[transition-state theory on rev-vdW-DF2//r2SCAN+rVV10] amorphous SiO2 with 2.1 OSiMe3 and 2.1 OH per nm², etch step (*O)3Si(OSi(CH3)3) + HF(g) → (*O)3SiF + Si(CH3)3(OH)(g) (HF replacing OSi(CH3)3), at the Si that starts bonded to O at 1.59, O at 1.61, O at 1.65 and O at 1.65 Å, whose 1.59 Å bond breaks, 1.45 nm² cell (remark: r2SCAN+rVV10 missed its lab check on barriers; one patch of a glass that a learned potential made; one site of one small amorphous model): common logarithm of the rate in s⁻¹ per empty site for crossing the barrier from the gas at 1 Torr and 25 °C = -7.5, common logarithm of the rate in s⁻¹ per empty site for crossing the barrier from the gas at 1 Torr and 250 °C = -3.2, common logarithm of the rate in s⁻¹ per empty site for crossing the barrier from the gas at 1 Torr and 600 °C = -0.8, log₁₀[k(25 °C)/s⁻¹] for reaction from the adsorbed complex = -3.6, log₁₀[k(250 °C)/s⁻¹] for reaction from the adsorbed complex = 3.5, log₁₀[k(600 °C)/s⁻¹] for reaction from the adsorbed complex = 7.2
[transition-state theory on r2SCAN+rVV10] otherwise H-covered Si(110), reaction SiH2Cl2(g) → SiHCl2* + H* (dissociative adsorption; SiHCl2 goes to the Ge atom and H to the Si atom) at two bonded surface atoms (bare Si and bare Ge), 1.25 nm² cell (remark: this method missed its lab check on barriers): lg(r/s⁻¹) per free surface site, gas → TS, 1 Torr, 400 °C = 0.9, lg(r/s⁻¹) per free surface site, gas → TS, 1 Torr, 600 °C = 0.9, lg(r/s⁻¹) per free surface site, gas → TS, 1 Torr, 800 °C = 1.0, lg(r/s⁻¹) per free surface site, gas → TS, 1 Torr, 1000 °C = 1.1, lg(k/s⁻¹), adsorbed state → TS, at 400 °C = 9.2, lg(k/s⁻¹), adsorbed state → TS, at 600 °C = 9.7
[transition-state theory on HSE06-D3(BJ)//r2SCAN+rVV10] Ge(110):H, reaction Si2H6(g) + H* → SiH3* + SiH4(g) (exchange with a surface group; the molecule's Si atom gives one of its own H atoms to the leaving group, and takes the surface's) at a surface Ge atom, 1.36 nm² surface cell (remark: not checked against measurements): lg(r/s⁻¹) per free surface site, gas → TS, 1 Torr, 300 °C = -9.4, lg(r/s⁻¹) per free surface site, gas → TS, 1 Torr, 400 °C = -7.6, lg(r/s⁻¹) per free surface site, gas → TS, 1 Torr, 500 °C = -6.2, lg(k/s⁻¹), adsorbed state → TS, at 300 °C = -2.1, lg(k/s⁻¹), adsorbed state → TS, at 400 °C = 0.1, lg(k/s⁻¹), adsorbed state → TS, at 500 °C = 1.8
[transition-state theory on HSE06-D3(BJ)//r2SCAN+rVV10 with a ωB97M-V cluster correction] Si(111) surface with each topmost Si atom bonded to one H atom, etch step (*Si)SiBr3 + H2O(g) → *SiH + SiBr3(OH)(g) (H2O breaking the last Si-Si back bond), 1.15 nm² surface cell (remark: r2SCAN+rVV10 missed its lab check on barriers): common logarithm of the rate in s⁻¹ per empty site for crossing the barrier from the gas at 1 Torr and 25 °C = -27.6, common logarithm of the rate in s⁻¹ per empty site for crossing the barrier from the gas at 1 Torr and 250 °C = -14.8, common logarithm of the rate in s⁻¹ per empty site for crossing the barrier from the gas at 1 Torr and 600 °C = -7.8, log₁₀[k(25 °C)/s⁻¹] for reaction from the adsorbed complex = -21.6, log₁₀[k(250 °C)/s⁻¹] for reaction from the adsorbed complex = -8.0
[transition-state theory on HSE06-D3(BJ)//r2SCAN+rVV10 with a CCSD(T) cluster correction] NH2/NH-terminated β-Si3N4(0001) (6.0 NH2/nm², 6.0 NH/nm²), etch step (*N)2(*NH)SiH + HF(g) → (*N)2SiHF···*NH2 (HF adding across the Si-N back bond (to *NH)), 1.50 nm² surface cell (remark: r2SCAN+rVV10 missed its lab check on barriers; a higher saddle may lie on the way): common logarithm of the rate in s⁻¹ per empty site for crossing the barrier from the gas at 1 Torr and 250 °C = -4.4, common logarithm of the rate in s⁻¹ per empty site for crossing the barrier from the gas at 1 Torr and 600 °C = -1.6, log₁₀[k(25 °C)/s⁻¹] for reaction from the adsorbed complex = -10.8, log₁₀[k(250 °C)/s⁻¹] for reaction from the adsorbed complex = -0.9, log₁₀[k(600 °C)/s⁻¹] for reaction from the adsorbed complex = 4.4